DFT results

## (1 1 0)-oriented Hg9Rh4Sm11 surface (space group Cmmm, no. 65)
r2SCAN meta-GGA results
work function Φ: 3.05 eV

## CuPt2 (space group P63/mmc, no. 194)
r2SCAN meta-GGA results
volume per atom: 14.2 Å³/atom

## (10-11)-oriented Ir2Si3 surface (space group P63/mmc, no. 194)
r2SCAN meta-GGA results
E_surf: 1.60 J m-2

## Sr4BiSbTe (space group I212121), (100) surface
r²SCAN+rVV10 results
E_surf: 0.65 J m-2

## (0 0 1)-oriented cubic CrN surface
r2SCAN meta-GGA results
work function Φ: 3.57 eV

## PdBe3Te4 (space group P42/mmc, no. 131)
HSE06 hybrid DFT results
calculated band gap Eg: 1.21 eV

## BiYO3 (space group R3c, no. 161)
HSE06 hybrid DFT results
formation energy from the elements: -2.37 eV atom⁻¹

## Au2MgO3 (space group P6322, no. 182)
r2SCAN meta-GGA results
volume per atom: 12.8 Å³/atom

## Cu2MgGeO4 (space group C2/m)
HSE06 hybrid DFT results
calculated direct band gap: 2.45 eV

## CuAu-type In0.5Ga0.5P
r²SCAN+rVV10 results
calculated band gap Eg: 1.39 eV
expt.: In0.5Ga0.5P (alloy, F-43m): band gap 1.9 eV (298 K, direct, random alloy (disordered Ga/In))

## Ir2CoS4 (space group Fd-3m, no. 227)
r²SCAN+rVV10 results
highest magnetic moment on any atom: 2.14 μB
saturation magnetic polarisation Js: 0.00 T
energy change from FM to the most stable non-FM ordering: -82 meV per magnetic atom

## Zr2SrLi2N4 (space group R-3m, no. 166)
HSE06 hybrid DFT results
volume per atom: 11.9 Å³/atom

## InAu3Ag2 (space group R32, no. 155)
r²SCAN, from the Fermi surface results
average plasma frequency: 7.45 eV

## SbBr4 (space group P-43m)
r²SCAN+rVV10 results
mass density: 4.32 g/cc
energy relative to competing phases: 111 meV per atom
energy of cohesion: 2.16 eV atom⁻¹
density of states at the Fermi energy: 0.50 per eV per atom

## AgMoOF5 (space group P-1)
rev-vdW-DF2 results
volume per atom: 15.5 Å³/atom

## HgWSe2 (space group P-6m2)
r²SCAN+rVV10 results
remark: with spin-orbit coupling
energy relative to competing phases: 39 meV per atom